Crystal, Space group, Method, Long-wavelength index of refraction, Electronic part of the relative permittivity (εel), RI at 589 nm, Optical birefringence (λ → ∞), Birefringence value (Δn) at λ = 589 nm, Optical absorption edge at 1 μm⁻¹ (direct transitions only) [eV]
Tl3NpSb2Te6, C2/m, r2SCAN+rVV10 shifted to the HSE06 gap, 4.25, 18.0, 5.89, 0.032, 0.432, 1.30